Simulation summary

- CuAu-I ordered InGaAs2 (P-4m2), Si substituting for Ga, 1 in 8: PET-OMat-S (machine-learned potential) substitution energy E$_{sub}$ 0.86 eV
- NaLiAl2O4 (Pc), Zn substituting for Li, 1 in 4: rSCAN (remark: doubtful: it includes the strain energy of another functional's geometry) substitution energy E$_{sub}$ 3.85 eV